First-principles data

Task: estimate the r²SCAN result for tetragonal ZrNbSn (I4/mmm) (+2% biaxial strain in the (110) plane).
Answer: strain normal to the (110) plane -0.737 %

Q: What does r²SCAN give for tetragonal Y₂NBi (P4/nmm) (+2% biaxial strain in the (110) plane)?
A: The strain normal to the (110) plane is -0.482 %.